Simulation summary

Crystal & Symmetry & Theory & Mean electron effective mass [electron masses] \\
\hline
Ba$_3$MgC$_4$N$_8$ & R$\bar{3}$m & r²SCAN & 0.59 \\